r2SCAN run on orthorhombic DySeO3Cl [Pnma], 300 K finished: median MFP of heat-carrying phonons = 20 nm, median vg (heat carriers) = 2.2 km s⁻¹, median lifetime of the phonons responsible for heat conduction = 6.7 ps
r²SCAN+rVV10 run on hexagonal Y2TlCsS4 [P-6m2], 300 K finished: median MFP of heat-carrying phonons = 11 nm, median vg (heat carriers) = 2.2 km s⁻¹, median lifetime of the phonons responsible for heat conduction = 5.7 ps
r2SCAN run on wurtzite MgO [P63mc], at 600 K finished: median MFP of heat-carrying phonons = 24 nm, median vg (heat carriers) = 5.0 km s⁻¹, median lifetime of the phonons responsible for heat conduction = 4.2 ps
r2SCAN run on NiAlCr4S8 [F-43m], at 600 K finished: median MFP of heat-carrying phonons = 53 nm, median vg (heat carriers) = 3.3 km s⁻¹, median lifetime of the phonons responsible for heat conduction = 12 ps
r²SCAN+U+rVV10 run on monoclinic MoSeCl3 [C2/c], 300 K finished: median MFP of heat-carrying phonons = 20 nm, median vg (heat carriers) = 1.8 km s⁻¹, median lifetime of the phonons responsible for heat conduction = 11 ps
r2SCAN run on monoclinic TiPO4F [C2/c], 300 K finished: median MFP of heat-carrying phonons = 21 nm, median vg (heat carriers) = 3.7 km s⁻¹, median lifetime of the phonons responsible for heat conduction = 5.5 ps
r2SCAN run on pyrochlore cadmium pyrotantalate, 300 K finished: median MFP of heat-carrying phonons = 2.4 nm, median vg (heat carriers) = 2.1 km s⁻¹, median lifetime of the phonons responsible for heat conduction = 1.3 ps
r2SCAN run on MoN [P63/mmc], at 300 K finished: median MFP of heat-carrying phonons = 31 nm, median vg (heat carriers) = 3.5 km s⁻¹, median lifetime of the phonons responsible for heat conduction = 8.9 ps
r2SCAN run on In2S3 [R-3], at 300 K finished: median MFP of heat-carrying phonons = 49 nm, median vg (heat carriers) = 2.5 km s⁻¹, median lifetime of the phonons responsible for heat conduction = 16 ps
r2SCAN run on K2TiO3 [Cmcm], at 300 K finished: median MFP of heat-carrying phonons = 3.0 nm, median vg (heat carriers) = 3.4 km s⁻¹, median lifetime of the phonons responsible for heat conduction = 0.70 ps
r²SCAN+rVV10 run on cubic ZnHg3S4 [P-43m], 300 K finished: median MFP of heat-carrying phonons = 4.9 nm, median vg (heat carriers) = 1.2 km s⁻¹, median lifetime of the phonons responsible for heat conduction = 2.9 ps
r²SCAN+U run on ZnCoGeO4 [P4122], at 300 K finished: median MFP of heat-carrying phonons = 180 nm, median vg (heat carriers) = 3.6 km s⁻¹, median lifetime of the phonons responsible for heat conduction = 30 ps
r2SCAN run on tetragonal AlInP2 [P-4m2], 600 K finished: median MFP of heat-carrying phonons = 120 nm, median vg (heat carriers) = 3.1 km s⁻¹, median lifetime of the phonons responsible for heat conduction = 36 ps
r²SCAN+U+rVV10 run on monoclinic CrMn5O12 [C2/m], 300 K finished: median MFP of heat-carrying phonons = 61 nm, median vg (heat carriers) = 5.2 km s⁻¹, median lifetime of the phonons responsible for heat conduction = 10 ps
r2SCAN run on rhombohedral PdBa4O6 [R-3c], 600 K finished: median MFP of heat-carrying phonons = 9.1 nm, median vg (heat carriers) = 2.1 km s⁻¹, median lifetime of the phonons responsible for heat conduction = 4.2 ps
r2SCAN run on rhombohedral Ca2SeS [R-3m], 300 K finished: median MFP of heat-carrying phonons = 27 nm, median vg (heat carriers) = 2.6 km s⁻¹, median lifetime of the phonons responsible for heat conduction = 10 ps